Calculated properties

When Ba2ZrHfO6 (space group P4/mmm, tetragonal) is calculated with DFT (PBE), the mass density is 7.082 g/cm^3, the mean distance to the closest neighbouring atom is 2.278 Å, the a is 5.966 Å, the lattice constant c is 4.218 Å and the average nearest-neighbor distance at the 6-coordinate Hf site is 2.102 Å. When NbP (space group I41md, tetragonal) (+1.5% biaxial strain in the (100) plane, other dimensions held) is calculated with DFT (PBEsol), the lowest optical phonon frequency at Γ (imaginary shown as negative) is 177.2 cm-1. We ran rev-vdW-DF2 on 3R-MoSSe and found that its heat of formation is -0.85 eV/atom. When Nb3V3As2 (space group R32, rhombohedral) (+1.6% uniaxial strain along [11-20]) is calculated with PW91 (remark: doubtful), the density of electronic states g(E) within roughly 0.2 eV on either side of the Fermi level is 0.568 states/eV per atom.